DFT results

| formula | space group | functional | remark | result |
|---|---|---|---|---|
| La₃Ta₂N₅S₂ | I4/mmm, no. 139 | r²SCAN | - | theoretical direct gap Eg^dir 0.73 eV; theoretical band gap including spin-orbit coupling 0.62 eV |
| X2-Sc₂SiO₅ | - | r²SCAN | - | theoretical direct gap Eg^dir 5.08 eV |
| Ag(BF4)F | C2/c | r²SCAN | - | theoretical direct gap Eg^dir 1.08 eV |
| Cs₂AgF₄ | Cmce, no. 64 | r²SCAN | - | theoretical direct gap Eg^dir 1.31 eV |
| CuAuAl₂Te₄ | I-4, no. 82 | r2SCAN+rVV10 | - | theoretical direct gap Eg^dir 1.29 eV; theoretical band gap including spin-orbit coupling 1.14 eV |
| CsCu₂ICl₂ | P2₁/m, no. 11 | r2SCAN+rVV10 | - | theoretical direct gap Eg^dir 2.48 eV; theoretical band gap including spin-orbit coupling 2.44 eV |
| LaCuSe2 | P21/c | r²SCAN | - | theoretical direct gap Eg^dir 1.20 eV |
| Dy₂O₂(CN₂) | P-3m1, no. 164 | r²SCAN | 4f levels left out | theoretical direct gap Eg^dir 4.34 eV |